First-principles data

Calculations on Mo2STe5W (Cm, #8) with r²SCAN+rVV10 yield a volume of 25 Å³ per atom.
With r²SCAN+D3(BJ), we obtain for Va_Sc[0] (site 2 of 2) in N4Sc3Zr (Cmmm, #65) (calculated in a cell of 32 atoms) a density of states within about 0.4 eV of the Fermi level of 0.083 states/eV per atom.
Calculations on the (100) HfNb2Sn surface (P21/m, #11) (d_slab = 8.5 Å) with hybrid DFT (HSE06) (remark: doubtful: it includes the strain energy of another functional's geometry) yield a surface energy of 2.3 J/m².
Calculations on MoPRh (Pnma, #62) with hybrid DFT (HSE06) yield a density of states within about 0.4 eV of the Fermi level of 0.256 states/eV per atom.
Calculations on BaBiHgK (F-43m, #216) with DFT (LDA) (remark: doubtful: the k-points may have missed a band edge, or a crossing of bands) yield a computed band gap of 0.8 eV.
Calculations on the (100) LaNNiSi surface (P4/nmm, #129) (d_slab = 9.5 Å) with r²SCAN+rVV10 yield a surface energy of 1.9 J/m².
With PET-MAD-S 1.6 (machine-learned potential), we obtain for the (10-10) surface of Sc2Ir3Ga (P-3m1) (11.5 Å film) a surface energy of 2.3 J/m².
Calculations on the (11-20) surface of 4H-Ag (P63/mmc) (5.7 Å film) with DFT (PBEsol) (remark: doubtful) yield a density of states within about 0.2 eV of the Fermi level of 0.435 states/eV per atom.
Calculations on the (110) AlMnV4 surface (P4/mmm, #123) (d_slab = 4.2 Å) with DFT (r2SCAN) yield a mean distance to the nearest neighbour of 2.363 Å, a distance between the film's outermost nuclei of 3.241 Å and a shortest distance between two atoms of 2.261 Å.
With DFT (LDA), we obtain for the (100) AsPd3Se surface (C2/m, #12) (d_slab = 15.3 Å) a density of states within about 0.2 eV of the Fermi level of 0.525 states/eV per atom.
Calculations on P_i[0] in Al2As6Ga5P (I-4m2, #119) (28-atom supercell, elemental reference states) with hybrid DFT (HSE06) (remark: doubtful: it includes the strain energy of another functional's geometry) yield a formation energy of 3.3 eV.
Calculations on Al2Ba3Sn6SrZn8 (Fmm2, #42) with DFT (r2SCAN) yield a mean distance from Sr to its 16 nearest neighbours of 3.589 Å.
Calculations on In4AlP4Sb (Cm) with MACE-MPA-0 (machine-learned potential) yield a volume of 27 Å³ per atom.
Calculations on La2Mg4PdPt (Amm2, #38) with hybrid DFT (HSE06) yield a computed band gap of 0.0 eV.
Calculations on H_i[0] in CuSiSr2 (R3m, #160) (28-atom supercell, elemental reference states) with DFT (r2SCAN) yield a formation energy of -0.5 eV.
Calculations on AlGa4P4Sb (Cm, #8) with DFT (r2SCAN) yield an electron effective mass of 0.27 electron masses.
Calculations on As4TiZr3 (P3m1, #156) with DFT (PBEsol) yield a formation energy of -1.2 eV per atom.
Calculations on HfO4Sn (Pnc2, #30) with DFT (PBEsol) yield a volume of 12 Å³ per atom.
Calculations on Pd_Ca[0] in CaO3Pd (Cmcm, #63) (30-atom supercell, elemental reference states) with SevenNet-0 (machine-learned potential) (remark: doubtful) yield a formation energy of 6.1 eV.
With DFT (PBEsol), we obtain for CdHgMg3SeTe4 (Cm, #8) a bulk modulus of 39 GPa.
With hybrid DFT (HSE06), we obtain for Sn substituting for In in Pd2InS3 (P-3m1) (1 in 6) (remark: doubtful: the cells may differ in a second way, such as a distortion that only some of them made, so their differences needn't come from the stated change) a density of states within about 0.4 eV of the Fermi level of 0.225 states/eV per atom.
Calculations on C_i[0] in MoNbTa6 (Cmmm, #65) (32-atom supercell, elemental reference states) with r²SCAN+SOC (remark: doubtful: it includes the strain energy of another functional's geometry) yield a formation energy of -1.3 eV.
With hybrid DFT (HSE06), we obtain for the (0001) Rh3Ta surface (P63/mmc, #194) (d_slab = 13.3 Å) a computed band gap of 0.0 eV.
Calculations on S_Se (next to 1 In) in InSe3Y (R3m, #160) (1 of 21 replaced) with r²SCAN+D3(BJ) yield a substitution energy of -0.4 eV.
Calculations on CrGaInO6Sc (R3, #146) with DFT (r2SCAN) yield a bulk modulus of 205 GPa.
Calculations on LiNbO3-type ZnSnO3 (R3c) with DFT (r2SCAN) yield a volume of 11 Å³ per atom.
Calculations on the (110) MoNb2W2 surface (Fmm2, #42) (d_slab = 6.5 Å) with AM05 yield a density of states within about 0.2 eV of the Fermi level of 1.031 states/eV per atom.
With MACE-MPA-0+D3(BJ) (machine-learned potential), we obtain for B substituting for O in tetragonal BaO2 (I4/mmm) (1 in 16) (remark: doubtful) a substitution energy of 2.1 eV.
With HSE03, we obtain for As2BaCuLi (P4/nmm, #129) a computed band gap of 0.0 eV.
With DFT (r2SCAN), we obtain for W substituting for Mo in MoVSe2Te2 (P3m1) (1 in 4) a density of states within about 0.4 eV of the Fermi level of 0.225 states/eV per atom, a spin polarisation near the Fermi level of 15.93 %, a net spin moment of the cell of 3.975 μB and a largest spin moment on one atom of 1.134 μB.
With optB88-vdW, we obtain for a 2D sheet of PtSe4Ti (C2/m, #12) (thickness 1 layer) an ionization energy of 5.4 eV.
Calculations on Te substituting for Br in Sr2CuO2Br (R-3m) (1 in 4) with DFT (r2SCAN) yield a net spin moment of the cell of 1 μB and a largest spin moment on one atom of 0.234 μB.